Simulation summary

With r²SCAN+D3(BJ), we obtain for Te_S in Se₂S [C2] (1/18 substitution) a unit cell dimension a of 7.384 Å, a b-axis lattice constant of 4.504 Å, a lattice parameter c of 4.826 Å, a mean distance between the dopant and its 2 nearest neighbours of 2.557 Å and a change in average atomic volume of 1.174 %.
With DFT (LDA), we obtain for the NiV₂Se₄ (010) surface [C2/m] (d_slab = 8.3 Å) (remark: doubtful: it includes the strain energy of another functional's geometry) a specific surface energy of 0.87 J/m².